First-principles data

compound & symmetry & theory & result \\
\hline
LaY3Se4 & Pm-3m & r2SCAN+rVV10 & EFG V$_{zz}$ (La) 0.00 ×10²¹ V/m²; EFG V$_{zz}$ (Y) 0.56 ×10²¹ V/m²; (V$_{xx}$ − V$_{yy}$)/V$_{zz}$ at the Y site 0.00 \\
Mg$_{8}$PtSn$_{2}$ & Immm, no. 71 & DFT (r2SCAN) & EFG V$_{zz}$ (Sn) 2.28 ×10²¹ V/m²; (V$_{xx}$ − V$_{yy}$)/V$_{zz}$ at the Sn site 0.70 \\
InRhSc$_{2}$ & P4/mmm, no. 123 & DFT (r2SCAN) & EFG V$_{zz}$ (Sc) 0.22 ×10²¹ V/m²; (V$_{xx}$ − V$_{yy}$)/V$_{zz}$ at the Sc site 0.00; magnitude of the Sc quadrupole coupling constant 1.20 MHz; highest pure quadrupole resonance frequency of scandium 0.256 MHz; EFG V$_{zz}$ (Rh) 2.62 ×10²¹ V/m²; (V$_{xx}$ − V$_{yy}$)/V$_{zz}$ at the Rh site 0.00 \\
Ag$_{2}$BaInTe$_{4}$ & I$\bar{4}$2m, no. 121 & r2SCAN+rVV10 & EFG V$_{zz}$ (Ag) 9.23 ×10²¹ V/m²; (V$_{xx}$ − V$_{yy}$)/V$_{zz}$ at the Ag site 0.00; EFG V$_{zz}$ (Ba) -1.64 ×10²¹ V/m²; (V$_{xx}$ − V$_{yy}$)/V$_{zz}$ at the Ba site 0.00; magnitude of the Ba quadrupole coupling constant 9.34 MHz; highest pure quadrupole resonance frequency of barium 4.67 MHz \\
Sc2AlGe2 & C2/m & DFT (r2SCAN) & EFG V$_{zz}$ (Al) 0.99 ×10²¹ V/m²; (V$_{xx}$ − V$_{yy}$)/V$_{zz}$ at the Al site 0.47; magnitude of the Al quadrupole coupling constant 3.52 MHz; highest pure quadrupole resonance frequency of aluminum 1.02 MHz \\
CsGd2CuSe3S & Cmcm & r2SCAN+rVV10 & EFG V$_{zz}$ (S) 6.05 ×10²¹ V/m²; (V$_{xx}$ − V$_{yy}$)/V$_{zz}$ at the S site 0.01; magnitude of the S quadrupole coupling constant 10.2 MHz; highest pure quadrupole resonance frequency of sulfur 5.08 MHz \\
In$_{2}$NiSc$_{6}$ & P$\bar{6}$2m, no. 189 & DFT (r2SCAN) & EFG V$_{zz}$ (Ni) 8.29 ×10²¹ V/m²; (V$_{xx}$ − V$_{yy}$)/V$_{zz}$ at the Ni site 0.00; magnitude of the Ni quadrupole coupling constant 32.5 MHz; highest pure quadrupole resonance frequency of nickel 16.2 MHz; EFG V$_{zz}$ (In) 17.7 ×10²¹ V/m²; (V$_{xx}$ − V$_{yy}$)/V$_{zz}$ at the In site 0.00 \\
Al$_{3}$CuSc$_{2}$ & P6$_{3}$/mmc, no. 194 & DFT (r2SCAN) & EFG V$_{zz}$ (Sc) 0.23 ×10²¹ V/m²; (V$_{xx}$ − V$_{yy}$)/V$_{zz}$ at the Sc site 0.00; magnitude of the Sc quadrupole coupling constant 1.20 MHz; highest pure quadrupole resonance frequency of scandium 0.257 MHz; EFG V$_{zz}$ (Cu) 1.50 ×10²¹ V/m²; (V$_{xx}$ − V$_{yy}$)/V$_{zz}$ at the Cu site 0.00 \\